First-principles data

| Crystal | Method | Remark | E_segr vs the same defect in bulk RhAl (<0 = bound) [eV] |
|---|---|---|---|
| Al vacancy migration along the Σ3 [1-10](111) symmetric tilt GB of RhAl (CsCl structure) | DFT-PBEsol | not checked against measurements | -0.93 |